First-principles data

According to OFR2, monoclinic LiO<sub>8</sub> (#5) (ε<sub>biax</sub> = -0.8% in the (001) plane) has a D(E) averaged from about 0.2 eV below to about 0.2 eV above E<sub>F</sub> of 0.281 states/eV per atom.

According to r2SCAN meta-GGA, SbRh3 (Pm-3m) has a min. optical phonon freq. at Γ (imag. as negative) of 116.8 cm^-1.

At the PET-MAD-S 1.6 (machine-learned potential) level, orthorhombic Sc<sub>4</sub>ZnCd<sub>3</sub>Sn<sub>4</sub> (#44) shows a compression modulus of 73 GPa.

According to HSE06 hybrid DFT, tetragonal CdIn<sub>2</sub>SiN<sub>4</sub> (#121) has a computed band gap of 1.58 eV.